First-principles data

Within PBEsol on rescaled r²SCAN geometries, one boron atom introduced into the amorphous WN structure (in one cell, at the highest saddle of the easiest endless path, with nearby atoms N 1.48, N 1.50, W 2.14, W 2.31, W 2.60 Å away, without zero-point energy) (remark: not checked against measurements; for H in metallic glasses such barriers are mostly above the measured ones; a learned potential made the glass) is found to have a permeation activation energy per atom, from α-rhombohedral B of 2.12 eV.

one bromine atom introduced into the amorphous W2N structure (not ZPE-corrected, mean across cells) was studied in PBEsol on rescaled r²SCAN geometries (remark: not checked against measurements; the glass itself settled at a saddle, which makes this unsure; an unconverged hop may be higher; leaves out a cell with no converged saddle; for H in metallic glasses such barriers are mostly above the measured ones; a learned potential made the glass), where its per-atom permeation barrier relative to gaseous Br2 equals 5.06 eV.